Simulation summary

| crystal | symmetry | system | functional | result |
|---|---|---|---|---|
| Ge2Si3 | C2/m | (110) surface, 7.7 Å film, hydrogen-capped | PBEsol | E$_{surf}$ with the bulk solid and H$_{2}$ molecules as reference states 0.267 J m⁻² |
| ordered AlSe$_{0.25}$S$_{0.75}$ | P3m1, no. 156 | phosphorus substitutional on selenium ($\mathrm{P_{Se}}$), sublattice concentration 1/4 | PBE+D3(BJ) | substitutional energy 1.9 eV |